Calculated properties

When initially bare Ge(100), with buckled dimers (p(2×2)), after adsorbing 4.7 I per nm² (1.28 nm² cell) is calculated with r2SCAN+rVV10 (remark: from a provisional projection), the ICOHP_avg,before of retained Ge–Ge back bonds for surface Ge that ends up bonded to 1 added I is -4.86 eV and the mean ICOHP of the intact Ge–Ge back bonds after modification, for surface Ge bonded to 1 added I is -4.89 eV.